Relaxed structures from a DFT study of Ca on Ga's site next to P on N's site in GaN (P63mc)

They can include metastable forms and reference structures, such as a clean host or a free molecule. Learned potentials proposed many of the starting structures, and made any amorphous part.

A periodic cell (CaGa77N77P, net moment 1 μB), relaxed in HSE06:
156
Lattice="11.1438 -2.7574 5.1846 -1.592 -8.2721 10.3692 6.3679 -5.5148 -10.3692" pbc="T T T"
N 8.007 -6.521 -8.427
Ga 6.358 -7.345 -7.789
N 9.531 -7.366 -5.833
N 12.653 -7.361 -5.836
N 6.356 -7.34 -5.839
N 4.731 -4.62 -5.798
Ga 6.382 -9.179 -5.209
Ga 4.761 -6.46 -5.171
Ga 7.951 -6.456 -5.176
Ga 11.103 -6.434 -5.19
N 6.406 -9.161 -3.27
N 6.364 -3.681 -3.274
N 15.857 -9.276 -3.243
N 9.55 -9.19 -3.234
N 12.716 -9.198 -3.239
N 4.772 -6.443 -3.23
N 7.953 -6.426 -3.236
N 11.093 -6.427 -3.24
N 14.214 -6.433 -3.241
N 3.183 -3.685 -3.232
Ga 14.276 -10.171 -2.599
Ga 7.962 -10.109 -2.597
Ga 11.132 -10.119 -2.597
Ga 4.787 -9.987 -2.639
Ga 9.527 -7.355 -2.59
Ga 12.65 -7.36 -2.595
Ga 6.373 -7.338 -2.586
Ga 4.781 -4.6 -2.609
Ga 7.958 -4.586 -2.615
Ga 15.64 -7.506 -2.545
N 4.781 -9.772 -0.739
N 4.798 -4.603 -0.658
N 7.973 -4.572 -0.665
N 11.148 -4.601 -0.657
N 7.96 -10.114 -0.639
N 11.145 -10.108 -0.643
N 14.313 -10.113 -0.649
N 9.554 -7.352 -0.64
N 12.721 -7.352 -0.644
N 3.145 -7.275 -0.643
N 6.409 -7.285 -0.646
N 3.232 -1.902 -0.648
Ca 4.782 -11.947 -0.534
Ga 8.04 -11.973 -0.016
Ga 11.187 -11.943 -0.001
Ga 14.327 -11.947 -0.018
Ga 9.552 -9.191 -0.003
Ga 12.728 -9.187 -0.002
Ga 3.172 -9.113 -0.016
Ga 6.391 -9.119 -0.014
Ga 4.784 -6.431 -0.018
Ga 7.983 -6.397 -0.008
Ga 11.137 -6.431 0.001
Ga 14.3 -6.427 0.012
Ga 3.205 -3.711 -0.013
Ga 6.377 -3.677 -0.013
Ga 1.65 -0.969 -0.019
N 9.555 -14.71 1.94
N 8.068 -11.948 1.947
N 14.312 -11.918 1.919
N 12.729 -9.176 1.947
N 3.133 -9.1 1.945
N 6.422 -9.108 1.947
N 4.783 -6.431 1.943
N 7.987 -6.408 1.942
N 3.201 -3.715 1.939
N 6.376 -3.677 1.942
N 9.556 -3.702 1.912
N 11.19 -11.936 1.952
N 9.558 -9.187 1.951
N 1.556 -6.402 1.953
N 11.144 -6.43 1.951
P 4.772 -11.951 2.074
Ga 6.641 -13.021 2.638
Ga 9.633 -12.874 2.592
Ga 12.761 -12.866 2.591
Ga 7.969 -10.107 2.588
Ga 11.148 -10.102 2.59
Ga 14.312 -10.09 2.597
Ga 4.776 -9.798 2.64
Ga 3.152 -7.281 2.583
Ga 6.404 -7.291 2.59
Ga 9.558 -7.349 2.588
Ga 12.73 -7.345 2.593
Ga 1.582 -4.574 2.579
Ga 4.791 -4.603 2.586
Ga 7.966 -4.59 2.593
Ga 11.146 -4.592 2.585
Ga 3.223 -1.9 2.584
Ga 6.361 -1.842 2.586
N 14.037 -15.784 4.44
N 9.563 -12.866 4.547
N 12.745 -12.868 4.549
N 1.598 -10.114 4.532
N 7.958 -10.109 4.543
N 11.136 -10.108 4.544
N 6.358 -7.365 4.542
N 9.551 -7.357 4.543
N 3.181 -7.343 4.533
N 12.721 -7.33 4.543
N 7.914 -4.658 4.538
N 1.595 -4.585 4.526
N 4.766 -4.604 4.537
N 11.139 -4.579 4.543
N 6.408 -12.885 4.572
N 4.77 -10.07 4.573
Ga 4.77 -11.952 5.135
Ga 12.659 -14.728 5.165
Ga 7.986 -11.934 5.2
Ga 11.154 -11.944 5.186
Ga 3.161 -9.172 5.196
Ga 6.382 -9.188 5.201
Ga 9.552 -9.19 5.183
Ga 12.706 -9.157 5.184
Ga 7.948 -6.464 5.185
Ga 1.6 -6.417 5.163
Ga 4.775 -6.436 5.178
Ga 11.133 -6.418 5.18
Ga 3.184 -3.683 5.182
Ga 6.355 -3.682 5.17
Ga 9.492 -3.718 5.165
N 7.964 -11.934 7.144
N 11.139 -11.94 7.14
N 3.178 -9.189 7.138
N 6.369 -9.205 7.146
N 9.548 -9.191 7.137
N 7.949 -6.477 7.137
N 1.633 -6.417 7.101
N 4.784 -6.437 7.126
N 11.13 -6.426 7.136
Ga 0.107 -7.411 7.727
Ga 9.549 -12.867 7.767
Ga 12.732 -12.864 7.766
Ga 1.6 -10.126 7.781
Ga 4.77 -10.123 7.758
Ga 7.968 -10.102 7.793
Ga 11.132 -10.104 7.786
Ga 3.204 -7.352 7.779
Ga 6.358 -7.37 7.771
Ga 9.553 -7.361 7.784
N 0.298 -7.519 9.626
N 4.786 -10.12 9.707
N 11.139 -10.104 9.749
N 3.272 -7.359 9.723
N 6.389 -7.355 9.713
N 9.562 -7.357 9.747
N 7.979 -10.096 9.75
Ga 11.144 -11.96 10.344
Ga 7.97 -11.949 10.342
Ga 3.197 -9.198 10.35
Ga 6.361 -9.187 10.343
Ga 9.559 -9.185 10.426
N 11.154 -11.988 12.283
N 6.336 -9.173 12.283
N 9.56 -9.185 12.436
Ga 7.866 -10.159 12.91

A periodic cell (CaGa77N77P, charge +1), relaxed in HSE06:
156
Lattice="11.1438 -2.7574 5.1846 -1.592 -8.2721 10.3692 6.3679 -5.5148 -10.3692" pbc="T T T"
N 7.964 -6.478 -8.346
Ga 6.342 -7.364 -7.747
N 9.55 -7.357 -5.802
N 12.692 -7.36 -5.826
N 6.359 -7.349 -5.808
N 4.771 -4.612 -5.806
Ga 6.377 -9.183 -5.194
Ga 9.555 -9.189 -5.184
Ga 4.772 -6.436 -5.173
Ga 7.958 -6.44 -5.168
Ga 11.135 -6.441 -5.167
N 6.391 -9.174 -3.253
N 9.564 -9.169 -3.23
N 12.732 -9.194 -3.232
N 15.917 -9.202 -3.232
N 4.772 -6.448 -3.226
N 7.965 -6.425 -3.222
N 11.152 -6.429 -3.227
N 3.182 -3.707 -3.243
N 6.363 -3.676 -3.236
Ga 7.974 -10.082 -2.619
Ga 11.14 -10.098 -2.61
Ga 14.324 -10.107 -2.598
Ga 4.788 -10.049 -2.605
Ga 15.937 -7.356 -2.583
Ga 6.377 -7.341 -2.59
Ga 9.56 -7.328 -2.593
Ga 12.744 -7.349 -2.602
Ga 4.782 -4.609 -2.602
Ga 7.958 -4.584 -2.599
N 4.807 -9.898 -0.71
N 4.806 -4.632 -0.651
N 11.143 -4.577 -0.668
N 11.135 -10.08 -0.639
N 14.319 -10.108 -0.643
N 8.021 -9.922 -0.65
N 3.164 -7.325 -0.636
N 6.405 -7.283 -0.644
N 9.582 -7.272 -0.641
N 12.737 -7.34 -0.646
N 7.966 -4.559 -0.647
N 3.213 -2.027 -0.65
Ca 4.916 -12.032 -0.133
Ga 14.345 -11.936 -0.006
Ga 3.2 -9.173 -0.013
Ga 12.765 -9.152 0.004
Ga 6.36 -9.085 0.004
Ga 9.605 -9.055 0.02
Ga 4.786 -6.447 -0.009
Ga 7.975 -6.382 0.004
Ga 11.17 -6.39 0.001
Ga 14.34 -6.441 -0.009
Ga 3.205 -3.808 0.005
Ga 6.367 -3.681 -0.003
Ga 11.336 -11.803 0.094
Ga 1.629 -1.22 0.121
Ga 8.126 -11.505 0.313
N 14.31 -11.942 1.931
N 3.201 -9.201 1.941
N 4.782 -6.438 1.946
N 9.554 -3.696 1.926
N 9.536 -14.703 1.954
N 11.139 -11.944 1.965
N 6.382 -9.18 1.965
N 9.558 -9.169 1.97
N 12.727 -9.198 1.951
N 1.591 -6.439 1.961
N 7.961 -6.428 1.957
N 11.152 -6.428 1.956
N 3.196 -3.696 1.952
N 6.365 -3.676 1.952
N 4.805 -11.964 2.106
N 8.01 -11.878 2.13
Ga 6.373 -12.878 2.647
Ga 9.574 -12.89 2.646
Ga 12.758 -12.885 2.609
Ga 4.789 -10.126 2.606
Ga 11.138 -10.084 2.625
Ga 14.324 -10.109 2.603
Ga 3.197 -7.369 2.567
Ga 12.734 -7.359 2.595
Ga 6.367 -7.342 2.602
Ga 9.555 -7.322 2.602
Ga 1.59 -4.589 2.568
Ga 4.783 -4.61 2.598
Ga 7.959 -4.594 2.595
Ga 11.15 -4.586 2.573
Ga 3.196 -1.872 2.634
Ga 6.362 -1.845 2.6
Ga 7.962 -10.017 2.711
N 14.153 -15.744 4.463
N 12.744 -12.875 4.547
N 1.608 -10.128 4.511
N 3.197 -7.365 4.518
N 12.711 -7.382 4.548
N 1.595 -4.559 4.505
N 7.931 -4.641 4.546
N 11.135 -4.611 4.541
N 6.392 -12.88 4.589
N 9.565 -12.874 4.575
N 4.781 -10.104 4.568
N 7.954 -10.088 4.622
N 11.129 -10.123 4.56
N 6.355 -7.362 4.559
N 9.537 -7.364 4.552
N 4.77 -4.605 4.552
Ga 1.621 -6.396 5.066
Ga 12.717 -14.737 5.17
Ga 4.777 -11.955 5.168
Ga 11.159 -11.96 5.198
Ga 7.968 -11.947 5.205
Ga 3.18 -9.204 5.159
Ga 6.346 -9.186 5.219
Ga 9.555 -9.188 5.219
Ga 12.72 -9.207 5.194
Ga 7.942 -6.452 5.193
Ga 11.121 -6.463 5.182
Ga 4.769 -6.438 5.177
Ga 6.364 -3.681 5.178
Ga 9.505 -3.704 5.18
N 1.638 -6.358 6.988
N 12.743 -14.721 7.127
N 7.963 -11.938 7.149
N 11.156 -11.949 7.143
N 3.159 -9.206 7.12
N 7.947 -6.44 7.149
N 11.135 -6.434 7.131
N 6.352 -9.186 7.167
N 9.552 -9.188 7.16
N 4.754 -6.437 7.161
Ga 0.047 -7.351 7.426
Ga 12.757 -12.884 7.746
Ga 3.14 -7.358 7.663
Ga 9.554 -12.864 7.76
Ga 1.58 -10.155 7.755
Ga 4.756 -10.116 7.765
Ga 7.953 -10.106 7.779
Ga 11.143 -10.114 7.774
Ga 6.354 -7.351 7.767
Ga 9.547 -7.35 7.776
P 0.862 -7.603 9.547
N 2.663 -7.522 9.61
N 4.752 -10.097 9.724
N 7.944 -10.089 9.733
N 11.139 -10.101 9.735
N 6.334 -7.346 9.726
N 9.549 -7.343 9.729
Ga 11.158 -11.978 10.289
Ga 7.966 -11.937 10.351
Ga 3.134 -9.306 10.388
Ga 6.342 -9.196 10.366
Ga 9.529 -9.176 10.35
N 11.148 -12 12.227
N 6.341 -9.184 12.3
N 9.536 -9.179 12.338
Ga 7.909 -10.143 12.942

A periodic cell (CaGa77N77P, charge +2, net moment 1 μB), relaxed in HSE06:
156
Lattice="11.1438 -2.7574 5.1846 -1.592 -8.2721 10.3692 6.3679 -5.5148 -10.3692" pbc="T T T"
N 7.965 -6.497 -8.334
Ga 6.359 -7.398 -7.736
N 12.632 -7.386 -5.853
N 6.341 -7.355 -5.805
N 9.507 -7.384 -5.808
N 4.747 -4.611 -5.738
Ga 6.363 -9.194 -5.195
Ga 7.927 -6.449 -5.16
Ga 11.018 -6.441 -5.175
Ga 4.759 -6.455 -5.144
N 6.381 -9.17 -3.255
N 9.554 -9.191 -3.224
N 12.738 -9.191 -3.229
N 15.933 -9.202 -3.233
N 4.779 -6.425 -3.21
N 7.961 -6.433 -3.217
N 11.155 -6.439 -3.236
N 3.172 -3.661 -3.209
N 6.37 -3.664 -3.223
Ga 7.948 -10.095 -2.615
Ga 11.137 -10.115 -2.592
Ga 14.327 -10.117 -2.595
Ga 4.771 -10.048 -2.622
Ga 9.543 -7.354 -2.587
Ga 12.721 -7.377 -2.561
Ga 6.37 -7.348 -2.575
Ga 4.78 -4.579 -2.595
Ga 7.955 -4.594 -2.593
Ga 15.948 -7.433 -2.453
P 5.62 -12.948 -0.711
N 4.73 -9.852 -0.734
N 3.159 -7.193 -0.678
N 11.149 -4.603 -0.661
N 7.935 -10.082 -0.649
N 11.128 -10.11 -0.638
N 14.314 -10.1 -0.647
N 6.391 -7.312 -0.627
N 9.553 -7.34 -0.641
N 12.737 -7.346 -0.637
N 4.797 -4.565 -0.644
N 7.965 -4.579 -0.643
N 3.184 -1.851 -0.623
Ga 3.188 -8.936 -0.062
Ga 11.151 -11.943 0.002
Ga 14.315 -11.935 -0.016
Ga 6.327 -9.156 -0.001
Ga 9.556 -9.156 -0.002
Ga 12.726 -9.188 -0.006
Ga 4.809 -6.385 -0.011
Ga 7.968 -6.408 0.004
Ga 11.142 -6.43 -0.001
Ga 14.313 -6.427 0.036
Ga 3.199 -3.703 0
Ga 6.381 -3.66 -0.005
Ga 8.116 -11.794 0.104
Ga 1.567 -1.16 0.127
N 14.298 -11.912 1.931
N 3.217 -9.215 1.911
N 9.538 -9.201 1.947
N 12.716 -9.178 1.937
N 4.783 -6.437 1.944
N 11.14 -6.446 1.941
N 9.572 -3.695 1.917
N 9.546 -14.713 1.964
N 7.948 -11.96 1.978
N 11.134 -11.959 1.959
N 6.372 -9.184 1.963
N 1.599 -6.449 1.951
N 7.968 -6.422 1.959
N 3.194 -3.696 1.953
N 6.375 -3.68 1.954
N 4.781 -11.961 2.244
Ga 6.357 -12.908 2.632
Ga 9.557 -12.886 2.608
Ga 12.746 -12.864 2.566
Ga 7.947 -10.093 2.616
Ga 11.138 -10.103 2.575
Ga 14.315 -10.072 2.56
Ga 3.203 -7.356 2.584
Ga 9.548 -7.356 2.586
Ga 6.378 -7.341 2.589
Ga 12.728 -7.349 2.593
Ga 1.599 -4.605 2.589
Ga 4.786 -4.606 2.593
Ga 7.978 -4.582 2.578
Ga 11.151 -4.62 2.588
Ga 3.197 -1.878 2.622
Ga 6.37 -1.849 2.553
Ga 4.833 -10.088 2.709
N 15.09 -15.919 4.304
N 1.605 -10.113 4.541
N 11.133 -10.087 4.533
N 3.193 -7.362 4.532
N 9.521 -7.387 4.538
N 12.742 -7.352 4.542
N 6.373 -7.339 4.544
N 11.154 -4.774 4.544
N 1.592 -4.592 4.533
N 4.783 -4.603 4.55
N 7.994 -4.549 4.542
N 6.384 -12.894 4.589
N 9.555 -12.875 4.558
N 12.755 -12.848 4.557
N 4.777 -10.08 4.626
N 7.941 -10.125 4.557
Ga 1.61 -6.425 5.129
Ga 7.944 -11.954 5.203
Ga 4.786 -11.949 5.188
Ga 11.105 -11.878 5.184
Ga 3.178 -9.18 5.219
Ga 6.374 -9.168 5.216
Ga 9.52 -9.202 5.185
Ga 12.708 -9.146 5.19
Ga 11.127 -6.542 5.194
Ga 4.778 -6.44 5.186
Ga 7.96 -6.422 5.171
Ga 9.648 -3.78 5.191
Ga 3.182 -3.7 5.196
Ga 6.37 -3.706 5.197
Ga 12.188 -14.486 5.311
Ca 14.844 -14.153 5.64
N 12.763 -14.709 7.105
N 7.965 -11.953 7.144
N 11.154 -11.958 7.127
N 9.546 -9.2 7.135
N 11.144 -6.462 7.139
N 1.614 -6.408 7.091
N 4.768 -6.436 7.144
N 7.949 -6.427 7.122
N 3.168 -9.181 7.167
N 6.366 -9.182 7.156
Ga -0.022 -7.288 7.484
Ga 9.549 -12.87 7.769
Ga 12.756 -12.829 7.798
Ga 1.574 -10.095 7.79
Ga 4.772 -10.103 7.785
Ga 7.948 -10.116 7.767
Ga 11.145 -10.107 7.763
Ga 3.171 -7.344 7.768
Ga 6.364 -7.349 7.777
Ga 9.538 -7.35 7.75
N 4.769 -10.085 9.748
N 7.947 -10.112 9.712
N 11.148 -10.111 9.712
N 6.353 -7.353 9.735
N 3.131 -7.344 9.735
N 9.538 -7.313 9.685
Ga 7.969 -11.954 10.337
Ga 11.139 -11.961 10.328
Ga 9.535 -9.15 10.251
Ga 3.166 -9.194 10.382
Ga 6.372 -9.191 10.368
N 9.534 -9.092 12.161
N 11.135 -11.951 12.282
N 6.401 -9.208 12.365
Ga 8.059 -10.117 12.823

A periodic cell (CaGa77N77P, charge +3), relaxed in HSE06:
156
Lattice="11.1438 -2.7574 5.1846 -1.592 -8.2721 10.3692 6.3679 -5.5148 -10.3692" pbc="T T T"
N 7.961 -6.407 -8.414
Ga 6.384 -7.312 -7.769
N 9.547 -7.355 -5.823
N 12.703 -7.406 -5.809
N 6.396 -7.346 -5.824
N 4.789 -4.552 -5.834
Ga 6.359 -9.18 -5.162
Ga 11.126 -6.459 -5.188
Ga 7.99 -6.41 -5.188
Ga 4.903 -6.345 -5.218
Ga 9.561 -9.173 -5.145
N 7.991 -6.416 -3.252
N 6.381 -3.667 -3.255
N 6.354 -9.201 -3.236
N 9.544 -9.177 -3.201
N 15.919 -9.167 -3.204
N 4.83 -6.408 -3.216
N 11.146 -6.422 -3.237
N 3.164 -3.679 -3.238
N 12.744 -9.2 -3.134
Ga 4.785 -10.129 -2.615
Ga 7.949 -10.121 -2.595
Ga 11.095 -10.149 -2.637
Ga 14.371 -10.131 -2.641
Ga 6.452 -7.376 -2.594
Ga 9.559 -7.334 -2.578
Ga 12.733 -7.3 -2.63
Ga 15.925 -7.316 -2.598
Ga 7.96 -4.589 -2.591
Ga 4.784 -4.523 -2.581
N 4.745 -10.062 -0.659
N 6.532 -7.439 -0.701
N 4.739 -4.431 -0.681
N 6.359 -12.825 -0.642
N 7.97 -10.14 -0.647
N 11.122 -10.13 -0.63
N 9.596 -7.337 -0.632
N 12.75 -7.324 -0.642
N 7.958 -4.593 -0.642
N 11.151 -4.597 -0.627
N 3.179 -1.722 -0.642
Ga 12.709 -9.175 -0.466
N 14.356 -10.118 -0.445
Ca 4.559 -6.6 -0.192
Ga 14.331 -12.104 -0.1
Ga 7.972 -11.956 -0.009
Ga 11.146 -11.994 -0.05
Ga 4.775 -11.946 -0.009
Ga 6.408 -9.193 -0.01
Ga 9.515 -9.163 -0.044
Ga 7.973 -6.431 -0.001
Ga 11.148 -6.419 0.021
Ga 14.343 -6.415 0.008
Ga 6.357 -3.68 -0.001
Ga 9.544 -3.683 -0.001
Ga 3.255 -3.5 0.037
Ga 1.583 -0.862 0.003
Ga 14.402 -10.175 1.807
N 9.559 -14.717 1.948
N 11.137 -12.003 1.902
N 14.32 -12.048 1.863
N 4.768 -11.919 1.938
N 7.967 -11.943 1.945
N 3.149 -9.152 1.904
N 6.363 -9.181 1.943
N 9.523 -9.165 1.923
N 7.966 -6.432 1.963
N 11.162 -6.45 1.974
N 3.181 -3.653 1.987
N 6.36 -3.692 1.96
N 9.545 -3.686 1.954
N 4.748 -6.434 2.065
N 1.569 -6.34 2.159
Ga 10.971 -10.211 2.442
N 12.825 -9.315 2.538
Ga 9.526 -12.902 2.58
Ga 12.717 -12.921 2.559
Ga 6.366 -12.842 2.584
Ga 4.778 -10.083 2.575
Ga 7.93 -10.111 2.577
Ga 6.354 -7.332 2.588
Ga 9.548 -7.329 2.595
Ga 4.775 -4.608 2.615
Ga 7.95 -4.596 2.596
Ga 11.138 -4.576 2.593
Ga 6.359 -1.869 2.591
Ga 3.188 -1.81 2.601
Ga 3.201 -7.334 2.668
Ga 12.747 -7.267 2.686
Ga 1.594 -4.461 2.75
P 12.95 -10.115 4.07
N 14.32 -15.608 4.543
N 12.651 -13 4.52
N 9.523 -12.899 4.531
N 6.37 -12.848 4.531
N 11.258 -10.269 4.45
N 1.598 -10.109 4.545
N 4.787 -10.087 4.52
N 8.017 -10.11 4.529
N 11.114 -4.501 4.546
N 3.166 -7.369 4.59
N 6.387 -7.359 4.558
N 9.584 -7.343 4.557
N 12.706 -7.043 4.603
N 1.594 -4.569 4.639
N 4.764 -4.598 4.592
N 7.958 -4.597 4.574
Ga 12.696 -14.802 5.183
Ga 14.225 -12.218 5.198
Ga 11.096 -12.085 5.222
Ga 7.958 -11.951 5.185
Ga 4.802 -11.911 5.175
Ga 3.192 -9.199 5.202
Ga 6.388 -9.191 5.17
Ga 9.554 -9.161 5.189
Ga 1.586 -6.436 5.207
Ga 4.775 -6.45 5.168
Ga 7.955 -6.438 5.184
Ga 11.068 -6.274 5.225
Ga 6.352 -3.71 5.206
Ga 9.529 -3.637 5.186
Ga 12.762 -8.582 5.599
N 12.738 -14.692 7.133
N 7.966 -11.947 7.132
N 11.137 -11.945 7.144
N 3.191 -9.209 7.14
N 6.382 -9.207 7.116
N 9.576 -9.2 7.113
N 4.772 -6.452 7.129
N 1.588 -6.44 7.147
N 7.974 -6.442 7.161
N 11.142 -6.397 7.168
Ga 6.357 -7.38 7.736
Ga 9.535 -12.865 7.796
Ga 12.72 -12.859 7.794
Ga 1.593 -10.09 7.784
Ga 4.787 -10.114 7.781
Ga 7.962 -10.119 7.769
Ga 11.121 -10.124 7.819
Ga 0 -7.354 7.778
Ga 3.174 -7.37 7.763
Ga 9.579 -7.366 7.766
N 4.789 -10.103 9.726
N 7.975 -10.115 9.719
N 11.148 -10.123 9.748
N 6.354 -7.39 9.683
N 9.59 -7.387 9.703
N 3.189 -7.347 9.712
Ga 11.147 -11.954 10.385
Ga 3.213 -9.168 10.359
Ga 6.37 -9.23 10.357
Ga 9.561 -9.222 10.379
N 11.142 -11.95 12.329
N 6.36 -9.223 12.311
N 9.548 -9.203 12.327
Ga 7.956 -10.124 12.954

A periodic cell (CaGa77N77P, charge +5), relaxed in HSE06:
156
Lattice="11.1438 -2.7574 5.1846 -1.592 -8.2721 10.3692 6.3679 -5.5148 -10.3692" pbc="T T T"
N 7.952 -6.452 -8.372
Ga 6.314 -7.362 -7.723
N 4.805 -4.588 -5.872
N 12.712 -7.362 -5.825
N 6.367 -7.35 -5.796
N 9.56 -7.337 -5.805
Ga 6.365 -9.181 -5.167
Ga 9.576 -9.165 -5.182
Ga 4.769 -6.422 -5.191
Ga 7.969 -6.438 -5.17
Ga 11.159 -6.435 -5.158
N 6.37 -9.198 -3.186
N 9.581 -9.172 -3.243
N 12.744 -9.191 -3.236
N 15.913 -9.191 -3.235
N 4.763 -6.424 -3.242
N 7.974 -6.423 -3.234
N 11.159 -6.432 -3.22
N 3.184 -3.678 -3.236
N 6.363 -3.671 -3.231
Ga 6.369 -7.305 -2.652
Ga 4.795 -10.141 -2.604
Ga 8.011 -10.084 -2.638
Ga 11.16 -10.1 -2.589
Ga 14.308 -10.115 -2.576
Ga 12.742 -7.359 -2.594
Ga 15.883 -7.365 -2.636
Ga 9.568 -7.339 -2.598
Ga 4.779 -4.592 -2.604
Ga 7.958 -4.583 -2.603
Ca 5.158 -12.941 -0.986
N 8.053 -10.045 -0.689
N 6.388 -7.239 -0.684
N 4.799 -4.605 -0.652
N 7.959 -4.562 -0.655
N 11.128 -4.612 -0.656
N 11.167 -10.106 -0.634
N 14.335 -10.111 -0.628
N 3.2 -7.376 -0.617
N 12.753 -7.356 -0.638
N 9.563 -7.326 -0.641
N 3.212 -1.871 -0.645
N 4.878 -10.185 -0.481
Ga 6.547 -8.992 -0.187
Ga 11.159 -11.93 0.018
Ga 14.319 -11.932 0.024
Ga 3.176 -9.205 0.033
Ga 12.755 -9.189 0.01
Ga 9.634 -9.137 -0.001
Ga 14.348 -6.457 -0.008
Ga 4.77 -6.421 -0.017
Ga 8.002 -6.37 -0.028
Ga 11.163 -6.446 -0.01
Ga 3.23 -3.759 -0.008
Ga 6.372 -3.66 -0.007
Ga 8.12 -11.769 0.14
Ga 1.638 -1.476 0.221
P 5.669 -11.049 0.756
N 6.29 -9.718 1.673
N 4.835 -11.873 1.938
N 7.962 -6.461 1.93
N 4.764 -6.433 1.936
N 3.177 -3.663 1.94
N 6.367 -3.688 1.946
N 9.544 -3.717 1.915
N 9.549 -14.717 1.963
N 8.049 -12.007 2.037
N 14.362 -11.974 2.004
N 11.163 -11.947 1.965
N 3.159 -9.173 1.975
N 9.536 -9.206 1.953
N 12.74 -9.205 1.967
N 11.142 -6.458 1.956
N 1.579 -6.419 1.987
Ga 11.124 -4.634 2.541
Ga 12.744 -12.866 2.609
Ga 8.021 -10.173 2.641
Ga 11.155 -10.116 2.61
Ga 14.334 -10.113 2.604
Ga 9.554 -7.377 2.595
Ga 12.746 -7.369 2.587
Ga 3.17 -7.333 2.589
Ga 1.581 -4.563 2.577
Ga 4.763 -4.563 2.597
Ga 7.956 -4.592 2.587
Ga 6.348 -1.854 2.604
Ga 6.456 -12.912 2.665
Ga 9.637 -12.911 2.653
Ga 6.36 -7.078 2.679
Ga 3.233 -1.851 2.652
Ga 4.625 -10.024 2.792
N 14.18 -15.742 4.448
N 1.621 -10.129 4.54
N 3.217 -7.362 4.53
N 6.358 -7.379 4.538
N 9.536 -7.372 4.545
N 7.917 -4.662 4.53
N 4.77 -4.607 4.538
N 1.597 -4.537 4.527
N 11.146 -4.534 4.531
N 6.378 -12.867 4.562
N 9.58 -12.868 4.587
N 12.761 -12.876 4.562
N 4.768 -10.095 4.637
N 7.952 -10.104 4.557
N 11.147 -10.114 4.566
N 12.735 -7.353 4.555
Ga 1.708 -6.346 5.078
Ga 12.735 -14.729 5.16
Ga 4.779 -11.968 5.207
Ga 7.982 -11.955 5.203
Ga 11.165 -11.949 5.213
Ga 3.155 -9.17 5.239
Ga 6.381 -9.196 5.229
Ga 9.561 -9.207 5.211
Ga 12.733 -9.205 5.197
Ga 7.958 -6.46 5.212
Ga 11.106 -6.494 5.178
Ga 4.776 -6.425 5.215
Ga 6.355 -3.678 5.183
Ga 9.44 -3.715 5.199
Ga 0.072 -7.35 6.888
N 12.744 -14.701 7.117
N 7.959 -11.94 7.14
N 1.656 -6.388 7.076
N 7.956 -6.435 7.147
N 11.133 -6.411 7.123
N 11.144 -11.931 7.18
N 3.163 -9.175 7.169
N 6.361 -9.179 7.156
N 9.555 -9.188 7.177
N 4.776 -6.432 7.154
Ga 9.54 -12.874 7.758
Ga 12.714 -12.883 7.773
Ga 1.595 -10.125 7.765
Ga 4.766 -10.108 7.776
Ga 7.944 -10.111 7.774
Ga 11.139 -10.103 7.798
Ga 3.19 -7.345 7.791
Ga 6.367 -7.344 7.795
Ga 9.542 -7.341 7.781
N 4.744 -10.097 9.722
N 7.923 -10.107 9.73
N 3.118 -7.334 9.746
N 6.361 -7.337 9.742
N 9.548 -7.328 9.744
N 11.149 -10.101 9.891
Ga 11.142 -12.067 10.282
Ga 7.957 -11.951 10.335
Ga 6.321 -9.175 10.344
Ga 9.447 -9.142 10.304
Ga 3.185 -9.179 10.396
N 11.136 -11.974 12.312
N 6.303 -9.167 12.285
N 9.526 -9.24 12.369
Ga 7.78 -10.166 12.886
